Q: What does LAK give for HfMo2 (Fd-3m) (r2SCAN structure)?
A: The Fermi velocity averaged over the Fermi surface is 6.67 ×10⁵ m/s.

Q: What does r2SCAN with semicore states give for an O atom (bonded to 3 In and 1 Zn at 2.02 to 2.23 Å) in a-InGaZnO (In:Ga:Zn = 1:3:2) (quenched structure 2, no defects) (remark: such values missed their lab check; a learned potential made the glass)?
A: The ¹⁷O quadrupolar coupling constant C_Q is -2.16 MHz.

Q: What does LC-ωPBE-D3(BJ)/SMD//B3LYP-D4 give for Si–O bond cleavage in Si(OCH₂CH₃)₃-OCH₂CH₃ by H2O in the aqueous phase (associative pathway in pure water, 3 extra explicit H2O) (remark: this method missed its lab check; the change with temperature is unreliable)?
A: The log10 of the Eyring rate constant per bond (s⁻¹) in pure water at 80 °C is -4.1 and the log10 of the Eyring rate constant per bond (s⁻¹) in pure water at 160 °C is -2.8.

Task: estimate the a collision-limit estimate on CCSD(T)//PBE0-D3(BJ) result for the gas-phase reaction GaCl2(OiPr) → GaCl2 + OiPr (remark: not checked against measurements).
Answer: log10 of an upper bound on the high-pressure rate constant in s⁻¹ at 200 °C -22.7, log10 of an upper bound on the high-pressure rate constant in s⁻¹ at 300 °C -15.3 and log10 of an upper bound on the high-pressure rate constant in s⁻¹ at 400 °C -10.1

Q: What does r2SCAN meta-GGA give for an O atom (bonded to 3 In and 1 Zn; 3.60 Å from the defect) at interstitial H (charge -1; as a hydroxyl; nearest metals In at 2.6 Å, In at 2.7 Å, Ga at 2.8 Å, In at 2.8 Å and In at 3.0 Å) in a-InGaZnO₄ (cooling rate 270 K/ps) (remark: such values missed their lab check; a learned potential made the glass; metals trap two of the electrons, and in HSE06 such forms are almost never as stable as charge +1; includes a lasting rearrangement of the glass)?
A: The ¹⁷O quadrupolar coupling constant C_Q is 1.90 MHz and the asymmetry parameter η of the electric field gradient tensor is 0.67.

Q: What does CCSD(T)//PBE0-D3(BJ) give for the gas-phase reaction As(OSiMe3)3 → As(OSiMe3)2 + OSiMe3 (remark: not checked against measurements)?
A: The reaction enthalpy for bond cleavage at 298 K is 405.6 kJ/mol.

Task: estimate the r2SCAN-D4//ωB97X-D3(BJ) result for the gas-phase dissociative ionization e⁻ + ZnMe2(SMe2) → ZnMe(SMe2)⁺ + CH3 + 2 e⁻ (remark: not checked against measurements).
Answer: thermochemical threshold Eth(0 K) 7.95 eV

Task: estimate the transition-state theory on rev-vdW-DF2//r2SCAN+rVV10 result for MoO2Cl2 adsorbed on a full inhibitor layer of butylphosphonic acid (bound by BuPO3H2 → PC4H10O3* + ½ H2; 5.9 per nm²), less one molecule per cell, on clean Mo(110) (lateral cell area: 1.54 nm²) (remark: not checked against measurements; the adsorbed precursor has a lower state, perhaps behind a barrier; the adsorbed precursor is ionized, so this holds only at about one per cell; the reference layer relaxed to a lower form; with estimated vibrations).
Answer: Arrhenius activation energy of molecular desorption at 400 °C 0.81 eV, base-10 logarithm of the rate constant for desorption of the intact molecule in s⁻¹ at 250 °C 8.6, base-10 logarithm of the rate constant for desorption of the intact molecule in s⁻¹ at 400 °C 10.4 and base-10 logarithm of the rate constant for desorption of the intact molecule in s⁻¹ at 550 °C 11.4

Q: What does r2SCAN with semicore states give for an In atom (bonded to 5 O at 2.04 to 2.24 Å) in a-InGaZnO (In:Ga:Zn = 3:2:1) (quenched structure 2, no defects) (remark: such values missed their lab check, which had only other elements; a learned potential made the glass)?
A: The QCC C_Q for In-115 is -280 MHz.

Q: What does r2SCAN meta-GGA give for a Ga atom (bonded to 5 O; 3.16 Å from the defect) at interstitial H (charge -1; as a hydroxyl; nearest metals Ga at 2.4 Å, Zn at 2.5 Å, Zn at 2.6 Å, Zn at 2.7 Å and Ga at 2.9 Å) in amorphous In-Ga-Zn oxide (In:Ga:Zn = 1:3:6) (remark: such values missed their lab check; a learned potential made the glass; metals trap two of the electrons, and in HSE06 such forms are almost never as stable as charge +1; includes a lasting rearrangement of the glass)?
A: The ⁷¹Ga quadrupolar coupling constant C_Q is 17.1 MHz and the asymmetry parameter η of the electric field gradient tensor is 0.64.

Task: estimate the r2SCAN+rVV10 result for a t-Hf₀.₅Zr₀.₅O₂ (001) slab in vacuum (P42/nmc, 2 cation layers) (indices based on a 3.6 × 3.6 × 5.2 Å unit cell, alternating Hf/Zr layers, 2 substitution(s) of 2 F for one O per 26 Å² on each side) (remark: not checked against measurements; the film left that phase as it relaxed, and what it became depends on the search).
Answer: slab excess energy over the bulk crystal and isolated HF and H₂O at 0 K, divided by the combined area of both faces -1.398 J m-2, E − E_ref (ref.: bulk monoclinic P21/c with isolated HF and H₂O at 0 K) -1023.7 meV per cation and absolute vacuum-level difference between the two surfaces 0.00 eV

Q: What does r2SCAN+rVV10 give for antipolar o-ZrO₂ (Pbca) with Si substituted at 6.25% of the cation sites (in-plane lattice fixed to the polar phase's (001) plane at -2% biaxial strain, most stable orientation of this phase, one Zr₃₀Si₂O₆₄ special quasirandom structure)?
A: The average volume per cation is 32.89 Å3 and the half the trace of the in-plane stress tensor (tensile positive) is -3.7 GPa.

Q: What does PBEsol ΔSCF on r2SCAN+rVV10 geometries give for a surface Ru atom (bonded to H, 6 Al and 4 Ru; level with the adsorbate-free surface's top heavy atom; one of 2 alike) beside intact adsorbed ZrCp(NMe2)3 on clean RuAl(110) (1.00 nm⁻² coverage) (remark: its lab check passed, but had no case like this; its calibration, in a metal, may not carry over)?
A: The Fermi-referenced Ru 3d5/2 XPS binding energy calibrated to a single measured peak is 278.56 eV.

Q: What does rev-vdW-DF2 give for SiHN(CH₃)₂* dissociation into SiN(CH₃)₂* and H* on the Si-terminated C49-TiSi₂(021) surface (a < c < b)?
A: The transition-state Si–H bond length for the bond being broken is 2.16 Å, the ν_imag of the transition state (magnitude, slab frozen) is 660 1/cm, the net Bader charge of the adsorbate at the transition state is -0.34 e and the ZPE correction to the forward barrier is -0.10 eV.

Q: What does B2GP-PLYP-D3(BJ)//ωB97X-D3(BJ) give for the gas-phase dissociative electron attachment e⁻ + SiH3(OiPr) → SiH2(OiPr) + H⁻ (remark: not checked against measurements)?
A: The thermochemical threshold Eth(0 K) is 3.32 eV.

Q: What does DFT (PBEsol) give for layered hexagonal (held flat) Ga0.75Sc0.25N with In on 2.08% of the cation sites (stress-free, one quasi-random Ga35Sc12InN48 cell) (remark: not checked against measurements)?
A: The total energy relative to the wurtzite structure is 248.3 meV per formula unit.